[PET-OMAD-S (machine-learned potential)] rhombohedral In₂Ga₃P₃Sb₂ (space group R3m, #160): formation energy = -0.15 eV per atom
[DFT-PBEsol] orthorhombic Ga₆S₂OSe₆ (space group Imm2, #44): conduction-band effective mass = 0.17 m_e
[PET-OMat-S (machine-learned potential)] Ti6NiBi2 (space group P-62m): mean atomic volume = 18.6 Å3/atom
[rev-vdW-DF2] monoclinic GaSb₃S₂Se₂Te₂ (space group Cm, #8): mean atomic volume = 27.2 Å3/atom
[r²SCAN-L] tetragonal Mg₂CuInS₄ (space group I-42m, #121): conduction-band effective mass = 0.23 m_e
[B3PW91] rhombohedral In₃IrO₆ (space group R-3, #148): theoretical min. direct gap = 1.783 eV
[DFT-r2SCAN] orthorhombic TaCoNiAl₅ (space group Pmm2, #25): formation energy = -0.33 eV per atom
[LMBJ] trigonal MgCdZn₄O₆ (space group P3, #143): hole effective mass (harmonic mean over directions) = 1.228 m_e
[DFT-r2SCAN] CoPtNi3Al5 (space group I4mm), +3% biaxial strain in the (001) plane: cell length a = 4.149 Å, unit cell dimension c = 28.63 Å, mass per unit volume = 7.616 g/cc, nearest-neighbor distance averaged over all atoms = 2.496 Å, shortest Al–neighbor distance in the first coordination shell = 2.472 Å, longest center-to-vertex distance in the Al coordination polyhedron = 2.934 Å
[DFT (LDA)] triclinic tungsten thiotetrabromide (WSBr₄) (space group P-1, #2), in the WSCl₄ lattice (remark: doubtful): conduction-band effective mass = 1.24 m_e
[DFT-PBEsol] tetragonal La₂Pd₄Sn₃Si (space group P-4m2, #115): density of states within about 0.2 eV of the Fermi energy = 0.553 states/eV per atom
[OFR2] L11 PtCu (space group R-3m), -0.8% biaxial strain in the (10-10) plane: density of states within about 0.2 eV of the Fermi energy = 0.435 states/eV per atom, mean magnitude of the group velocity on the Fermi surface = 7.242 10⁵ m/s, energy difference ΔE with respect to the unstrained lattice = 2.036 meV atom⁻¹, mean in-plane stress (negative in compression) = -3.042 GPa